PBE predicts that the (110) surface of zincblende Si0.5Ge0.5 (H-passivated thin film, t = 13.9 Å) has an excess energy per unit surface area vs. the bulk and free H2 molecules of 0.238 J m-2.